According to WC, Na2Se5 in C2/m has a volume of 25.1 Å³ per atom.
According to evGW0+BSE, carbon diselenide in Cmce has a binding energy of the lowest direct exciton of 2.136 eV and a refractive index at 589 nm with excitons of 1.966.
According to hybrid DFT (HSE06), Au2AlBSe4 in I-4 has a theoretical smallest direct gap of 1.327 eV.
According to BEEF-vdW, ordered Nb3Al0.5Ga0.5C in Amm2 has a density of states within about 0.2 eV of the Fermi level of 0.451 states/eV per atom.
According to HSE06+D3(BJ), Zr2TiMoS8 in P-3m1 has a density of states within about 0.4 eV of the Fermi level of 0.129 states/eV per atom.
At the DFT (PBEsol) level, D022-TiNi3 shows a density of 8.214 g/cm³, a mean distance to the nearest neighbour of 2.509 Å, a lattice constant a of 3.548 Å, a lattice constant c of 7.193 Å and a mean distance from the Ti site to its 12 nearest neighbours of 2.520 Å.
At the hybrid DFT (HSE06) level, a sheet of TiSn3Se8 (+0.75% uniaxial strain in its plane, at right angles to a shortest lattice vector) shows a theoretical band gap of 0.54 eV.
At the DFT (r2SCAN) level, ordered In0.8Al0.2P0.8Sb0.2 in R3m (ε_[0001] = +1%, uniaxial) shows a volume of 26.5 Å³ per atom.
According to DFT (PBEsol), CN in Pnnm (remark: doubtful: the k-points may have missed a band edge, or a crossing of bands) has an electron effective mass of 0.97 electron masses.
At the MACE-MPA-0 (machine-learned potential) level, TaRh3Co3Al in Amm2 shows a formation energy of -0.32 eV per atom.
According to HSE06+D3, SrBi2O4 in C2/m (under biaxial strain of -1% in the (100) plane) has a volume of 18.6 Å³ per atom.
At the hybrid DFT (HSE06) level, TaNi6Sb in P4/mmm shows a lowest optical phonon at the zone centre (negative if imaginary) of 106.2 cm⁻¹.